1. amorphous Ga-Zn-O with Ga:Zn = 1:1, O atom (of those within 4 Å) whose 1s level changes most at an O vacancy (charge 0): r2SCAN with a full core hole (remark: such values missed their lab check; a learned potential made the glass; some sites include a lasting rearrangement of the glass) onset of the O K-edge absorption (where the cross-section reaches 0.25 Mb, with 1 eV broadening, calibrated to ZnO's measured peak, mean over 32 sites) 532.26 eV, onset of the O K-edge absorption (where the cross-section reaches 0.25 Mb, with 1 eV broadening, calibrated to ZnO's measured peak, lowest of 32 sites) 531.30 eV, onset of the O K-edge absorption (where the cross-section reaches 0.25 Mb, with 1 eV broadening, calibrated to ZnO's measured peak, highest of 32 sites) 532.96 eV, scatter (1σ) of the onset of the O K-edge absorption (over 32 sites) 0.39 eV, onset of the O K-edge absorption (where the cross-section reaches 0.25 Mb, with 1 eV broadening, calibrated to ZnO's measured peak, mean over the 10 sites where it's bonded to 2 Ga and 1 Zn) 532.28 eV, onset of the O K-edge absorption (where the cross-section reaches 0.25 Mb, with 1 eV broadening, calibrated to ZnO's measured peak, mean over the 6 sites where it's bonded to 2 Ga and 2 Zn) 532.50 eV
2. porous low-k organosilicate glass (SiCOH) with two methyl groups per three Si atoms (simulated as Si27C18O45H54), reaction Si-O + H2S → Si-SH + H-O of one molecule with one Si-O bond, attack at the Si of one SiO3C1 unit, 1.63 Å bond picked for low saddle-point energy, leaving O shared by 2 Si with a bridging angle of 144°: PBE0-D3(BJ) on r2SCAN+rVV10 geometries (remark: barely checked against measurements; the glass is a bond-switching model; probably about 0.2 eV too low, to judge by coupled cluster on molecules) transition-state energy (relative to the free gas and the empty glass) 1.43 eV, activation barrier (from the molecule's lowest state beside the bond) 1.69 eV
3. hydroxylated α-Al2O3(0001) slab bearing 15.3 bridging OH per square nanometer of surface, band of the skeletal bend at C bonded to O and Ru (mixed with the skeletal bend at Ru bonded to six C and O; the 2nd highest in wavenumber of 3 such; 2 modes per cell) at the reacting site after the step Ru(dmbd)(CO)3 → Ru(dmbd)(CO)2* + CO (dmbd = 2,3-dimethylbutadiene), cell area 1.4 nm²: r2SCAN+rVV10 (remark: such values missed their lab check in r2SCAN+rVV10; the product may have lower forms; less sure, as it couples to atoms that were held) harmonic wavenumber (intensity-weighted mean) 520 cm-1
4. tetragonal TiSrO3 (I4/mcm, No. 140), Mo at the Ti position, total spin moment of 0 μB in the +2 charge state and 1 μB in the +1 charge state: hybrid DFT (HSE06) (remark: depends on the cell's size; may include a distortion of the host itself; such values missed their lab check) relaxation energy (charge +2, from the geometry of charge +1) 0.99 eV, Huang Rhys factor (charge +2, from the geometry of charge +1) 19, effective phonon energy (charge +2, along the +2/+1 configuration coordinate) 44 meV, relaxation energy (charge +1, from the geometry of charge +2) 0.93 eV, Huang Rhys factor (charge +1, from the geometry of charge +2) 17, effective phonon energy (charge +1, along the +2/+1 configuration coordinate) 46 meV
5. monoclinic ZrO2 (P21/c), Tc on Zr's site, net spin 1 μB at charge -4 and 0 μB at charge -5: HISS (remark: one charge is never the lowest (negative U); this method missed its lab check) transition level above valence band (-4/-5) 5.69 eV, transition level below conduction band (-4/-5) 0.45 eV
6. hydroxylated α-cristobalite SiO2(101) (single silanols, 4.9 OH/nm²), band of the O-H stretch of weakly hydrogen-bonded OH bonded to Si (one mode per cell) at the reacting site before the step O-HfCl3* + NH3 → O-HfCl2(NH2)* + HCl (earlier: HfCl4 binds at O-H and loses Cl as HCl), cell area 1.6 nm²: r2SCAN+rVV10 (remark: such values missed their lab check in r2SCAN+rVV10) harmonic wavenumber 3783 cm-1, harmonic wavenumber with D in place of H 2756 cm-1
7. a-Ga2O3, O atom (bonded to 3 Ga; 3.77 Å from the defect) at interstitial H (charge -1; as a hydroxyl; nearest metals Ga at 2.4 Å, Ga at 2.4 Å, Ga at 2.5 Å, Ga at 3.0 Å and Ga at 3.2 Å): DFT (r2SCAN) (remark: such values missed their lab check; a learned potential made the glass; metals trap two of the electrons) quadrupole coupling C_Q of ¹⁷O 4.31 MHz, field-gradient asymmetry η 0.57
8. bcc Mo Σ13(510)[001] symmetric tilt GB with Mn solute, on Mo sites, solute coverage 1.32 atoms/nm²: PBEsol + Landauer transport (remark: the same calculation in r2SCAN missed its lab check on pure metals' clean boundaries; the functionals differ widely on the added resistance; what a magnetic solute adds depends strongly on the functional; the functionals differ on the solute's moment; may not be converged) specific resistance added to the clean boundary's 0.010 fΩ m², specific resistance 0.570 fΩ m², mean electron reflection probability 42.0 %, Landauer conductance per area 0.7372 ×10¹⁵ S/m²
9. bare Pd(111), In atom (in CH3In; bonded to C, and to 3 Pd of the surface) of reacted InMe3 (split into CH3In (on Pd) and 2 × CH3 (on Pd)), coverage 0.95 per nm²: r2SCAN ΔSCF on r2SCAN+rVV10 geometries (remark: not checked against measurements; other products may be lower) core-level In 3d5/2 binding-energy shift (relative to In bonded to 3 C in gaseous InMe3, after adding the adsorbate-free surface's work function) -1.41 eV, initial-state part of the In 3d5/2 shift (relative to In bonded to 3 C in gaseous InMe3, after adding the adsorbate-free surface's work function) 1.63 eV, final-state (screening) part of the In 3d5/2 shift (relative to In bonded to 3 C in gaseous InMe3, after adding the adsorbate-free surface's work function) -3.04 eV
10. an extra Ni atom in silicon-rich hydrogenated amorphous silicon nitride (SiN:H) with 13% H, mean over cells' lowest sites: DFT (r2SCAN) (remark: not checked against measurements; the glass is a bond-switching model; inside a band) transition level above valence band (+2/+1) -0.14 eV
11. an adlayer of CH3C on Al/Ru-terminated RuAl(110), 1.01 nm² cell: rev-vdW-DF2 (remark: not checked against measurements; a forced packing, past saturation; lies above a mixture of thinner and denser layers in rev-vdW-DF2) mean formation energy per adsorbate (10.9 per nm², against CH4(g) and H2(g)) 2.18 eV
12. bare monoclinic HfO2(-111), recoil ejection of Hf from the surface, kick 50° from the outward normal at a random open azimuth to the Hf atom, which has 6 Hf-O bonds to the surface and lies 0.91 Å below the highest atom, 1.31 nm² cell at 0 K, one trajectory after a recoil of 37.87 eV: r2SCAN molecular dynamics gain in potential energy (at 12.81 fs) 4.43 eV, gain in potential energy (at 25.45 fs) 9.08 eV, gain in potential energy (at 39.56 fs) 12.35 eV, gain in potential energy (at 55.5 fs) 16.55 eV, gain in potential energy (at 73.73 fs) 18.13 eV, gain in potential energy (at 91.53 fs) 17.14 eV
13. tantalum nickel selenide (Ta2NiSe7) (C2/m, No. 12), r2SCAN-relaxed structure, b < a < c: HSE06 + Boltzmann transport with a constant relaxation time (remark: the same calculation in r2SCAN missed its lab check on Hall coefficients for a constant mean free path; without dispersion, so weakly bound layers or chains may lie too far apart; its Fermi surface is small, so slight doping could change this greatly; so anisotropic that a polycrystal's value can lie far from the mean) ordinary weak-field Hall coefficient at 295 K (negative if electron-like) (averaged over directions) 93.5 ×10⁻¹⁰ m³/C
14. bare Ge(100), with buckled dimers (p(2×2)), C atom (in C2H6N; bonded to 3 H and N; one of 2 alike) of the adsorbed product of the step Zr(NMe2)4 → Zr(NMe2)3* + NMe2*, coverage 0.78 per nm²: HSE06 ΔSCF on r2SCAN+rVV10 geometries (remark: not checked against measurements; the product may have lower forms) core-level C 1s binding-energy shift (relative to C bonded to 3 H and N in gaseous Zr(NMe2)4, a mean over 8 such atoms) -0.93 eV
15. SiF3N(CH3)2(ads) → N(CH3)2(ads) + SiF3(ads) on mixed-terminated (Co/Si) CoSi(100): harmonic transition-state theory on r2SCAN+rVV10//rev-vdW-DF2 (remark: the same calculation in rev-vdW-DF2 missed its lab check on barriers; the saddle is mainly another motion than the bond's breaking; the slab's lower magnetic state isn't used) log10 of the reaction probability per collision from the gas (300 °C) -1.5
16. Au (Fm-3m, No. 225), substitutional Sc solute on the Au site at a coherent (111) twin boundary, vs. its position in the bulk host: PBEsol on rescaled r2SCAN geometries (VASP) (remark: not checked against measurements) site energy (0.0 Å from the fault's middle, in hexagonal stacking) 0.029 eV, site energy (2.4 Å from the fault's middle, in cubic stacking) -0.007 eV
17. vacant N site near the interface of Si3N4 on both polar faces of GaN, 1.8 Å into amorphous Si3N4 from interface 2 (N face, (000-1), of GaN), site bonded to 3 Si: hybrid DFT (HSE06) (remark: one site in one model; this method missed its lab check) transition level above valence band of amorphous Si3N4 (+2/+1) 1.29 eV, transition level below conduction band of amorphous Si3N4 (+2/+1) 3.16 eV, transition level above valence band of GaN (+1/-1) 2.38 eV, transition level below conduction band of GaN (+1/-1) 0.83 eV, transition level above valence band of amorphous Si3N4 (+1/-1) 2.05 eV, transition level below conduction band of amorphous Si3N4 (+1/-1) 2.40 eV
18. Si3N4 on the polar faces of Al0.25Ga0.75N, N atom (bonded to 4 Si at 1.82 to 1.99 Å; 4.8 Å from the defect's centre; 3.6 Å into the amorphous Si3N4 from the interface at the metal face (0001) of Al0.25Ga0.75N) at an N vacancy (charge +3; 1.2 Å into the amorphous Si3N4 from the interface at the metal face (0001) of Al0.25Ga0.75N) in a stack: r2SCAN ΔSCF on HSE06 geometries (remark: atoms' shifts narrowly missed their lab check; one small model of the interface; includes this model's interface dipole) core-level N 1s binding-energy shift (relative to the mean line inside the Al0.25Ga0.75N without the defect) 2.34 eV
19. amorphous In-Zn-O with In:Zn = 5:1, O atom (bonded to 4 In; 3.66 Å from the defect) at interstitial H (charge -1; as H on metal; nearest metals Zn at 1.8 Å, In at 2.0 Å, In at 3.3 Å, In at 3.3 Å and In at 3.4 Å): DFT (r2SCAN) (remark: such values missed their lab check; a learned potential made the glass; usually not the lowest form at this charge) quadrupole coupling C_Q of ¹⁷O 2.34 MHz, field-gradient asymmetry η 0.73
20. reaction of adsorbed Ir(CH2CHCH2)3 with adsorbed O to give adsorbed Ir(CH2CHCH2)2 and adsorbed CH2CH(CH2)O on Ir(211) pre-covered with 7.7 O atoms per nm², surface cell area 1.82 nm²: harmonic transition-state theory on rev-vdW-DF2 (remark: this method missed its lab check on clean surfaces' barriers; the barrier may be too low, as DFT didn't follow the whole path; DFT didn't follow the whole path; may be too fast, as any rise to the separated fragments isn't counted) log10 of the forward rate constant in s⁻¹ (200 °C, per site at unit coverages) -15.8, log10 of the forward rate constant in s⁻¹ (300 °C, per site at unit coverages) -10.7, log10 of the forward rate constant in s⁻¹ (400 °C, per site at unit coverages) -7.1
21. amorphous In-Zn-O with In:Zn = 1:2, Zn atom (bonded to 5 O; 3.78 Å from the defect) at an O vacancy holding one H (charge +1; as H on metal; the missing O was bonded to 2 In and 2 Zn; nearest metals Zn at 2.0 Å, In at 2.1 Å, Zn at 2.1 Å, In at 2.5 Å and Zn at 2.9 Å): HSE06 on r2SCAN geometries (remark: such values missed their lab check; a learned potential made the glass) quadrupole coupling C_Q of ⁶⁷Zn 18.3 MHz
22. La substituted at the Ti position in non-crystalline Ru50Ti50, arithmetic mean over sites: PBEsol on r2SCAN geometries (remark: not checked against measurements; a learned potential made the glass; only 1 site gave a value) substitution energy (against bulk La and bulk Ti) 2.00 eV
23. palladium silicide (Pd2Si) (P-62m, No. 189), Cd at the Pd position, lowest-energy inequivalent site: RPBE on r2SCAN geometries (remark: not checked against measurements) solution energy (against bulk Cd and bulk Pd) 1.07 eV
24. fluorinated ZnO(10-10) (wurtzite) with F at 11.9 per nm², surface Zn atom (bonded to 3 F and O, and to Cl of the adsorbate; 1.3 Å below the adsorbate-free surface's top heavy atom) beside intact adsorbed MoO2Cl2, coverage = 0.75/nm2: HSE06 ΔSCF on r2SCAN+rVV10 geometries (remark: its lab check passed, but had no case like this; the surface is metastable, as it has a lower form; partly dissociated, with a bond stretched by over 18%; at best metastable, as a reacted form is lower; a bond of the surface opens) core-level Zn 2p3/2 binding-energy shift (relative to the substrate's own line) 0.37 eV